Q: What does r2SCAN give for RbCu2S3 (Cmcm, #63)?
A: The mass of sulfur liberated in step 1 relative to initial sample mass is 3.1 %.